Calculated properties

RbZnScN2 (P-4m2) by r²SCAN (remark: doubtful) → hole mass (harmonic mean over directions) 1.554 m_e
Si5Sn (Imm2) by DFT-LDA (remark: doubtful: the gap is so narrow that the bands may be inverted) → hole mass (harmonic mean over directions) 0.194 m_e
HfPtS2Se2 (Pm), +6.75% shear strain between [010] and [100] by WC → hole mass (harmonic mean over directions) 0.536 m_e
AgCu3O2 (R-3m) by GGA-PBEsol → hole mass (harmonic mean over directions) 0.482 m_e, shear modulus (Hill average) 10.63 GPa, Young's modulus (Hill average) 30.68 GPa, elastic constant C11 108.3 GPa, elastic constant C12 69.34 GPa
BaHf2O6Pb (Amm2) by GGA-PBEsol (remark: doubtful) → hole mass (harmonic mean over directions) 1.597 m_e
Ce3ZrO8 (C2/c), +3.6% biaxial strain in the (010) plane, other dimensions held by GGA-PBEsol (remark: doubtful) → hole mass (harmonic mean over directions) 4.862 m_e
Na2Mg2CS (P4mm), -0.75% biaxial strain in the (001) plane by GGA-PBEsol (remark: doubtful) → hole mass (harmonic mean over directions) 0.951 m_e
GaAl3O6 (R3) by PBE+D3 → hole mass (harmonic mean over directions) 1.814 m_e
Al2GaIn3N6 (Cm), -1% biaxial strain in the (100) plane by GGA-PBE → hole mass (harmonic mean over directions) 0.336 m_e, energy relative to the unstrained cell 2.228 meV/atom, mean in-plane stress, positive in tension -2.640 GPa
AlAs2FeO6 (R3m) by GGA-PBE (remark: doubtful) → hole mass (harmonic mean over directions) 3.044 m_e
CsF4Ga (I-4m2) by GGA-PBEsol → hole mass (harmonic mean over directions) 5.438 m_e, elastic constant C11 32.79 GPa, elastic constant C12 9.00 GPa, elastic constant C13 12.21 GPa, elastic constant C33 22.63 GPa
ordered ScTa0.5Nb0.5O4 (Pnc2) by DFT-LDA → hole mass (harmonic mean over directions) 1.902 m_e